In2Ga3PSb4 [Cm], neutral vacant Sb site (Va_Sb) (next to 3 Ga and 1 In), 30-atom host supercell | revTPSS (remark: doubtful: the moment doesn't fit the electron count, so bands are partly filled on this k-mesh) | net spin magnetic moment per cell: 0.512 μ_B | largest local spin magnetic moment μ_spin: 0.066 μ_B
high-pressure clinoenstatite (MgSiO3) [C2/c], As incorporated on the Si sublattice (As_Si), 1/8 substitution | PBEsol | net spin magnetic moment per cell: 1 μ_B | largest local spin magnetic moment μ_spin: 0.239 μ_B
H8CdCuO4Cl4 [P-1], S incorporated on the Cl sublattice (S_Cl) (2-fold site), 1/12 substitution | r2SCAN | net spin magnetic moment per cell: 4 μ_B | largest local spin magnetic moment μ_spin: 0.729 μ_B
C40 CrSi2, Cd incorporated on the Si sublattice (Cd_Si), 16.7% Cd doping | LDA (remark: doubtful: the moment doesn't fit the electron count, so bands are partly filled on this k-mesh) | net spin magnetic moment per cell: 0.778 μ_B | largest local spin magnetic moment μ_spin: 0.385 μ_B
MgGeNb2O8 [Cm], Ti substituting for Nb (site 2 of 2), 1 in 8 | PBEsol (remark: doubtful) | net spin magnetic moment per cell: 0.973 μ_B
Ga3AsSb2 [Pmm2], neutral vacant Sb site (Va_Sb) (site 2 of 3), 24-atom host supercell | HSE12s (remark: doubtful) | net spin magnetic moment per cell: 0.500 μ_B | largest local spin magnetic moment μ_spin: 0.067 μ_B
CrMnSe4, neutral vacant Se site (Va_Se) (next to 2 Cr and 1 Mn) in a sheet, 36-atom host supercell | HSE06 | net spin magnetic moment per cell: 32.95 μ_B | largest local spin magnetic moment μ_spin: 3.798 μ_B
InGa3N4 [P-4m2], neutral In vacancy, 32-atom cell | mTASK | net spin magnetic moment per cell: 3 μ_B | largest local spin magnetic moment μ_spin: 0.571 μ_B
AcHgO6I [P312], neutral I interstitial, 27-atom cell | r2SCAN | net spin magnetic moment per cell: 1 μ_B | largest local spin magnetic moment μ_spin: 0.485 μ_B
Ga2S2Te [I41md], vanadium incorporated on the Ga sublattice, 1/12 substitution | PBEsol | net spin magnetic moment per cell: 2 μ_B | largest local spin magnetic moment μ_spin: 1.643 μ_B
CaTiGe2O7 [C2], P incorporated on the O sublattice (P_O) (site 2 of 4), 1/21 substitution | TM | net spin magnetic moment per cell: 1.001 μ_B | largest local spin magnetic moment μ_spin: 0.318 μ_B
CuRhF6 [P-31c], neutral Cu vacancy, 48-atom cell | PBEsol | net spin magnetic moment per cell: 13 μ_B | largest local spin magnetic moment μ_spin: 0.760 μ_B